Simulation summary

formula; symmetry; method; volume per atom [Å^3/atom]
RhPt; #166; DFT (r2SCAN); 14.5
NbVN₂; #25; PET-OMat-S (machine-learned potential); 9.9